| compound | space group | case | theory | remark | distance from the Na atom to its nearest neighbour, Ge (charge +1) [Å] | displacement of the Na atom from the lattice site (charge +1) [Å] |
|---|---|---|---|---|---|---|
| zinc-blende GeSi | F-43m | Na on Si's site | r2SCAN | this charge state isn't settled | 2.65 | 1.03 |